trigonal Ce8BiTh3O24 (P-3m1, No. 164) by r2SCAN → density 8.08 g/cm³, energy above competing phases 35 meV/atom, cohesive energy 6.92 eV/atom
Hf2W3Re (R-3m) by r2SCAN → calculated band gap 0.00 eV